{"compound": "adsorbed PH on the Mo–Si-terminated t-MoSi2(110) surface (t = tetragonal)", "method": "rev-vdW-DF2", "shortest P-Si distance (adsorbate P, surface Si) [angstrom]": 2.23, "shortest P-Mo distance (adsorbate P, surface Mo) [angstrom]": 2.75, "r(P–H) within the adsorbate [angstrom]": 1.43}
{"compound": "PH3 on clean 4H-SiC(11-20)", "system": "not dissociated, surface concentration 0.93E14 cm-2", "method": "r2SCAN+rVV10", "remark": "at best metastable, as a reacted form is lower in r2SCAN+rVV10", "shortest adsorbate–surface P–Si distance [angstrom]": 2.35, "largest change in phosphorus-hydrogen bond length on adsorption [angstrom]": -0.022}